1. FeRh14Cu [Amm2]: r2SCAN mean Bader basin volume (Fe) 10.1 Å³, mean Bader basin volume (Rh) 14.0 Å³, mean Bader basin volume (Cu) 10.8 Å³
2. ScPSe₄ [P1̄, triclinic]: r²SCAN+rVV10 formation energy -0.86 eV/atom
3. RbGeBrF₂ [P2₁/m, monoclinic]: r²SCAN+rVV10 mean Bader charge (Rb) 0.89 e, mean Bader charge (Ge) 1.31 e, mean Bader charge (Br) -0.65 e, mean Bader charge (F) -0.78 e
4. pyrochlore Bi₂Ti₂O₇: r²SCAN + spin-orbit coupling valence spin splitting 0.00 meV, valence spin splitting coefficient α 0.00 eV Å, conduction spin splitting 0.00 meV, conduction spin splitting coefficient α 0.00 eV Å
5. SrPuV₂O₈ [I4̄m2, tetragonal]: r²SCAN shifted to the HSE06 gap refractive index at long wavelengths 2.07, electronic permittivity 4.30, refractive index at 589 nm 2.15, birefringence at long wavelengths 0.189, birefringence at 589 nm 0.208, Abbe number 18
6. K₂Pa₂PuSe₆ [C2/m, monoclinic]: r²SCAN+rVV10 mean Bader charge (K) 0.81 e, mean Bader charge (Pa) 2.06 e, mean Bader charge (Pu) 1.59 e, mean Bader charge (Se) -1.22 e
7. TiCu₂Ga₃ [Cmmm, orthorhombic]: r2SCAN states at the Fermi level per eV per atom of its element (Ti 3d) 1.11, states at the Fermi level per eV per atom of its element (Cu 3d) 0.12, states at the Fermi level per eV per atom of its element (Ga 4s) 0.034, states at the Fermi level per eV per atom of its element (Ga 4p) 0.22
8. RbBiCdSe₃ [P2₁/m, monoclinic]: r²SCAN+rVV10 mean Bader basin volume (Rb) 28.5 Å³, mean Bader basin volume (Bi) 24.1 Å³, mean Bader basin volume (Cd) 20.3 Å³, mean Bader basin volume (Se) 37.2 Å³
9. TiPdAuZn [F4̄3m, cubic]: r2SCAN colour CIELAB (L*) 74, colour CIELAB (a*) -5, colour CIELAB (b*) 4, colour CIELAB (C*) 7
10. Rb3ThPu2Te6 [C2/m]: r²SCAN+rVV10 mean Bader basin volume (Rb) 30.0 Å³, mean Bader basin volume (Th) 24.4 Å³, mean Bader basin volume (Pu) 24.7 Å³, mean Bader basin volume (Te) 50.8 Å³
11. Rb₃PuF₆ [C2, monoclinic]: r²SCAN+U electrons per atom (filled shells, Rb 4p) 6.0, band centre from the valence band top (filled shells, Rb 4p) -11.23 eV, electrons per atom (filled shells, Pu 6d) 1.0, band centre from the valence band top (filled shells, Pu 6d) -5.54 eV, electrons per atom (filled shells, Pu 5f) 5.2, band centre from the valence band top (filled shells, Pu 5f) -0.45 eV
12. CaScPt [P4/nmm]: r2SCAN shear modulus 13.9 GPa, Young's modulus 38.7 GPa, Poisson ratio 0.39, density 6.30 g/cm³, hydrostatic bulk modulus 59.1 GPa, universal anisotropy index 0.16
13. LaScAs₂ [R3̄m, rhombohedral]: HSE06 calculated band gap 0.00 eV
14. CaLa₂Si₆ [P6/mmm, hexagonal]: r2SCAN interband ε2 (3 eV) 8.8, interband ε2 (5 eV) 8.3
15. Na₄BaCu₃F₁₂ [Im3̄, cubic]: r2SCAN nearest neighbours (Cu–F) 1.90 Å, nearest neighbours (Na–F) 2.22 Å, nearest neighbours (Ba–F) 2.89 Å
16. VRh5Al4 [P4/mmm]: r2SCAN log moment slope with log volume 3.04, hydrostatic bulk modulus 212 GPa